{"formula": "a free-standing (101) film of 8 cation layers cut from monoclinic (P21/c) HfO2", "case": "with 2 H2O taken up on each face per 41 Å² cell", "xc": "r2SCAN on r2SCAN+rVV10 geometries", "remark": "not checked against measurements", "total energy referenced to the bulk monoclinic (P21/c) crystal and isolated H₂O molecules at T = 0 K [meV per cation]": 105.9}
{"formula": "a free-standing (201) film of 8 cation layers cut from antipolar orthorhombic (Pbca) ZrO2", "case": "indexed on a 10.1 × 5.3 × 5.1 Å cell, with 3 H2O taken up on each face per 75 Å² cell", "xc": "one-shot HSE06 on r2SCAN+rVV10 orbitals and geometries", "remark": "not checked against measurements", "total energy referenced to the bulk monoclinic (P21/c) crystal and isolated H₂O molecules at T = 0 K [meV per cation]": 198.8, "E(parent bulk) − E(monoclinic P21/c bulk) [meV per cation]": 54.5}
{"formula": "substrate-free Hf₀.₅Zr₀.₅O₂ film 8 cation layers thick, cut parallel to the (1̄01) plane of the monoclinic P21/c crystal", "case": "Hf/Zr alternating plane by plane, after adsorption of 4 H₂O per side per 35 Å² cell", "xc": "one-shot HSE06 on r2SCAN+rVV10 orbitals and geometries", "remark": "not checked against measurements", "total energy referenced to the bulk monoclinic (P21/c) crystal and isolated H₂O molecules at T = 0 K [meV per cation]": -122.3}